First-principles data

Ba₆B₄₁O₁₃ [C2] | r²SCAN | crystallographic density D_x: 4.10 g cm⁻³ | decomposition energy (negative if stable): 50 meV atom⁻¹ | cohesive energy of the solid: 6.31 eV per atom | N(E_F): 0.00 per eV per atom
Zn₃TeO₆ [C2/c] | r²SCAN | crystallographic density D_x: 6.07 g cm⁻³ | cohesive energy of the solid: 3.85 eV per atom
Cu3NbO4 [I-42m] | r²SCAN | crystallographic density D_x: 5.84 g cm⁻³ | decomposition energy (negative if stable): 206 meV atom⁻¹ | cohesive energy of the solid: 5.03 eV per atom | N(E_F): 0.04 per eV per atom
PdTe4 [C2/m] | r2SCAN+rVV10 | crystallographic density D_x: 7.66 g cm⁻³ | decomposition energy (negative if stable): 47 meV atom⁻¹ | cohesive energy of the solid: 3.05 eV per atom | N(E_F): 0.54 per eV per atom
CaMnHf2Se6 [C2] | r²SCAN | crystallographic density D_x: 5.86 g cm⁻³ | decomposition energy (negative if stable): 30 meV atom⁻¹ | cohesive energy of the solid: 4.88 eV per atom
Cs₃MoF₈ [I-42m] | r2SCAN+U+rVV10 | crystallographic density D_x: 4.82 g cm⁻³ | decomposition energy (negative if stable): -22 meV atom⁻¹
Ni₃BiN [P4/nmm] | r2SCAN+rVV10 | crystallographic density D_x: 9.33 g cm⁻³ | decomposition energy (negative if stable): 4 meV atom⁻¹ | cohesive energy of the solid: 4.42 eV per atom | N(E_F): 0.64 per eV per atom
BaPt2Al2 [I4/mmm] | r²SCAN | crystallographic density D_x: 8.90 g cm⁻³ | decomposition energy (negative if stable): 27 meV atom⁻¹ | cohesive energy of the solid: 5.11 eV per atom | N(E_F): 0.41 per eV per atom
CsMgMnBi2 [P42/mmc] | r²SCAN | crystallographic density D_x: 5.98 g cm⁻³ | decomposition energy (negative if stable): 17 meV atom⁻¹ | cohesive energy of the solid: 2.42 eV per atom | N(E_F): 0.27 per eV per atom
BaAuGaSe₃ [Pccn] | r²SCAN | crystallographic density D_x: 6.36 g cm⁻³ | decomposition energy (negative if stable): 34 meV atom⁻¹ | cohesive energy of the solid: 3.79 eV per atom
KNbSe₂ [R3m] | r2SCAN+rVV10 | crystallographic density D_x: 5.34 g cm⁻³ | decomposition energy (negative if stable): 8 meV atom⁻¹ | cohesive energy of the solid: 4.47 eV per atom
Au₂Ga₂SiO₄ [P-3m1] | r²SCAN | crystallographic density D_x: 9.01 g cm⁻³ | decomposition energy (negative if stable): 329 meV atom⁻¹ | cohesive energy of the solid: 4.66 eV per atom | N(E_F): 0.10 per eV per atom
Th₁₁Os₁₄Ta₄B₂O₂₀ [P4/mmm] | r²SCAN | crystallographic density D_x: 13.79 g cm⁻³ | decomposition energy (negative if stable): 47 meV atom⁻¹ | cohesive energy of the solid: 8.04 eV per atom | N(E_F): 0.37 per eV per atom
LaAl₃Te₆ [P-62m] | r2SCAN+rVV10 | crystallographic density D_x: 4.30 g cm⁻³ | decomposition energy (negative if stable): 183 meV atom⁻¹ | cohesive energy of the solid: 3.73 eV per atom
W₃Sn₂ [Pmmn] | r²SCAN | crystallographic density D_x: 12.64 g cm⁻³ | decomposition energy (negative if stable): 81 meV atom⁻¹ | cohesive energy of the solid: 6.00 eV per atom | N(E_F): 0.43 per eV per atom
Cu₂Mo₂S₅ [P2₁/c] | r2SCAN+rVV10 | crystallographic density D_x: 5.14 g cm⁻³ | decomposition energy (negative if stable): 40 meV atom⁻¹ | cohesive energy of the solid: 4.66 eV per atom
CuPdP2O7 [Cc] | r2SCAN+rVV10 | crystallographic density D_x: 4.39 g cm⁻³ | cohesive energy of the solid: 4.96 eV per atom
Pt₃AgO [P-3] | r²SCAN | crystallographic density D_x: 15.68 g cm⁻³ | decomposition energy (negative if stable): 128 meV atom⁻¹ | cohesive energy of the solid: 4.66 eV per atom | N(E_F): 0.91 per eV per atom
Li3NbO3 [Pmn21] | r²SCAN | crystallographic density D_x: 4.12 g cm⁻³ | decomposition energy (negative if stable): 71 meV atom⁻¹ | cohesive energy of the solid: 5.08 eV per atom
AgMo(PO₄)F₂ [P2₁/c] | r2SCAN+rVV10 | crystallographic density D_x: 4.94 g cm⁻³ | decomposition energy (negative if stable): 88 meV atom⁻¹ | cohesive energy of the solid: 4.95 eV per atom
NaInPo₂ [R-3m] | r²SCAN | crystallographic density D_x: 6.97 g cm⁻³ | decomposition energy (negative if stable): 72 meV atom⁻¹ | cohesive energy of the solid: 2.47 eV per atom | N(E_F): 0.11 per eV per atom
NbW2CoB3 [Cmcm] | r²SCAN | crystallographic density D_x: 12.48 g cm⁻³ | cohesive energy of the solid: 7.05 eV per atom | N(E_F): 0.471 per eV per atom
Tm₄LuOsTe₄ [P-1] | r2SCAN+rVV10 | crystallographic density D_x: 9.36 g cm⁻³ | decomposition energy (negative if stable): 0 meV atom⁻¹ | N(E_F): 0.31 per eV per atom
ScCrTaO₇ [C2/m] | r2SCAN+rVV10 | crystallographic density D_x: 4.60 g cm⁻³ | decomposition energy (negative if stable): 135 meV atom⁻¹ | cohesive energy of the solid: 6.29 eV per atom
SrW₂O₇ [P-1], spin-paired calculation | r²SCAN | crystallographic density D_x: 6.68 g cm⁻³ | cohesive energy of the solid: 6.40 eV per atom
BiPtO4 [R-3] | r2SCAN+rVV10 | crystallographic density D_x: 10.85 g cm⁻³ | decomposition energy (negative if stable): 151 meV atom⁻¹ | cohesive energy of the solid: 4.20 eV per atom | N(E_F): 0.24 per eV per atom
Zn₃CoO₄ [P3m1] | r2SCAN+U | crystallographic density D_x: 5.59 g cm⁻³ | decomposition energy (negative if stable): 3 meV atom⁻¹
ZrTiCrMn₃ [P6₃mc] | r²SCAN | crystallographic density D_x: 6.37 g cm⁻³ | decomposition energy (negative if stable): 32 meV atom⁻¹ | cohesive energy of the solid: 4.02 eV per atom | N(E_F): 0.93 per eV per atom
LiGaGe₃ [Pmc2₁] | r²SCAN | crystallographic density D_x: 5.00 g cm⁻³ | cohesive energy of the solid: 3.35 eV per atom | N(E_F): 0.037 per eV per atom
RuIr₂O₇ [P2₁/c] | r2SCAN+rVV10 | crystallographic density D_x: 9.48 g cm⁻³ | decomposition energy (negative if stable): 32 meV atom⁻¹ | cohesive energy of the solid: 5.13 eV per atom | N(E_F): 0.39 per eV per atom
ScZr₃N₅ [Cm] | r²SCAN | crystallographic density D_x: 5.46 g cm⁻³ | decomposition energy (negative if stable): 18 meV atom⁻¹ | cohesive energy of the solid: 6.88 eV per atom
SrYAlTiO₆ [P4₂/n] | r²SCAN | crystallographic density D_x: 5.25 g cm⁻³ | decomposition energy (negative if stable): 44 meV atom⁻¹ | cohesive energy of the solid: 6.63 eV per atom